Simulation summary

ordered Si$_{0.5}$Ge$_{1.5}$N$_2$O (space group P1), (001) plane strained biaxially by +1.5% | DFT-PBEsol | calculated E$_g$ (direct): 3.109 eV
In$_2$B$_2$N$_3$As (space group Imm2) | DFT-HSE06 | calculated E$_g$ (direct): 0.741 eV
ordered In$_{0.6}$Ga$_{0.4}$P$_{0.4}$As$_{0.6}$ (space group Imm2), (010) plane strained biaxially by -3.6% | TPSSh | calculated E$_g$ (direct): 0.835 eV
sodium copper vanadium sulfide NaCu$_2$VS$_4$ (space group P$\bar{4}$2m), +2.4% [110] uniaxial strain | DFT-HSE06 | calculated E$_g$ (direct): 2.194 eV | energy relative to the unstrained structure: 1.627 meV per atom | applied uniaxial stress (σ > 0 for tension): 0.968 GPa